DFT results

thallium copper cobalt oxide Tl₂CuCoO₄ [Fddd] by HSE06 => calculated Eg^dir 1.73 eV, calculated electronic band gap Eg with SOC included 1.58 eV